Simulation summary

## isolated Re adatom on Cu(110)
r2SCAN+rVV10 results
remark: the adatom is metastable, as it's lower once it enters or rearranges the surface; functionals disagree on its spin
distance to the nearest Cu atom (at its lowest site): 2.45 Å
height above the clean surface's outermost atom (at its lowest site): 1.17 Å
Bader charge (at its lowest site): 0.02 e
magnitude of its Hirshfeld spin moment (at its lowest site): 2.94 μB